Calculated properties

Within HSE, a two-dimensional structure of InTe (biaxial strain ε_∥ = +2%) is found to have a VBM depth below vacuum of 5.7 eV.

Within SCAN, a two-dimensional structure of NiO2 is found to have a VBM depth below vacuum of 9.1 eV.

Within PW91, a sheet of ScTeCl (-2% uniaxial strain along a shortest lattice vector) is found to have a VBM depth below vacuum of 7.0 eV.

Within rSCAN, a sheet of Bi2Te3 is found to have a VBM depth below vacuum of 5.7 eV.